Calculations on the band of the bend of OH bonded to Si (mixed with the antisymmetric Si-O stretch of OH bonded to Si; the 3rd highest in wavenumber of 3 such; one mode per cell) at the reacting site after the step (O)2Hf(NEtMe)2* + H2O → (O)2Hf(NEtMe)(OH)* + HNEtMe (earlier: Hf(NEtMe)4 binds at O-H and loses NEtMe as HNEtMe, then the grafted group loses NEtMe as HNEtMe to another O-H) on amorphous SiO2 with a surface OH density of 4.1 nm⁻² (1.5 nm² cell) with r2SCAN+rVV10 (remark: one small patch, and a learned potential made the glass; the product may have lower forms) yield a contribution of the assigned motion to the band of 74 %.
Calculations on one Ti atom filling a single Zr vacancy 1.1 Å beneath the Si-terminated (021) facet of ZrSi2 (axes c < a < b) with RPBE on rescaled rev-vdW-DF2 geometries (remark: the same calculation in rev-vdW-DF2 missed its lab check on pure metals) yield an energy to replace one zirconium atom with titanium using the elemental solids as reservoirs of 0.51 eV and an energy change on moving the impurity to this site from an equivalent site 4.6 Å below the surface of -0.02 eV.